corundum (Al₂O₃), Mg-N pair (Mg_Al–N_O), charge -1, spin 1/2, about C1 symmetry, nucleus: Al with 1 N at 1.88 Å and 5 O at 1.88 to 1.97 Å, 1.88 Å from the atom with the most spin; PBEsol on HSE06 geometries; aluminum-27 nuclear quadrupole coupling eQV_zz/h: -5.87 MHz; net spin within the atom's Voronoi cell: 0.003 electrons
AlN, S-vacancy pair (S_N–Vac_Al), charge +1, spin 3/2, about Cs symmetry, nucleus: Al with 4 N at 1.87 to 1.88 Å, 1.88 Å from the atom with the most spin, mean of 2 alike; r2SCAN on HSE06 geometries (remark: the ground state is unsure); aluminum-27 nuclear quadrupole coupling eQV_zz/h: -2.77 MHz; net spin within the atom's Voronoi cell: 0.000 electrons
hexagonal GeO₂, substitutional Al impurity at the Ge site, charge +1, spin 1, about C2 symmetry, nucleus: Al with 4 O at 1.68 to 1.84 Å, part of the defect, 1.84 Å from the atom with the most spin; DD-PBE0 on HSE06 geometries; aluminum-27 nuclear quadrupole coupling eQV_zz/h: -19.4 MHz; net spin within the atom's Voronoi cell: -0.015 electrons
HfZrO4 in Pc, Al on Hf's site next to Ta on Hf's site, polar orthorhombic phase, Hf and Zr in alternate (001) planes, charge +1, spin 1/2, about C1 symmetry, nucleus: Al with 6 O at 1.91 to 1.98 Å, part of the defect, 1.95 Å from the atom with the most spin; DFT-HSE06; aluminum-27 nuclear quadrupole coupling eQV_zz/h: 3.31 MHz; η_EFG: 0.40; net spin within the atom's Voronoi cell: -0.009 electrons; site-projected net spin of s character (PAW sphere): -0.003 electrons; local p-channel spin population (PAW-sphere projection): -0.004 electrons; d-projected spin magnetization within the atom's PAW sphere: -0.001 electrons
c-In₂O₃, Al-Al pair (Al_In–Al_In), charge +1, spin 1/2, on the In site with 6 O at a mean 2.18 Å and the In site with 6 O at a mean 2.19 Å, about C1 symmetry, nucleus: Al with 5 O at 1.84 to 1.95 Å, part of the defect, 2.85 Å from the atom with the most spin; PBEsol on HSE06 geometries; aluminum-27 nuclear quadrupole coupling eQV_zz/h: 6.18 MHz; net spin within the atom's Voronoi cell: -0.001 electrons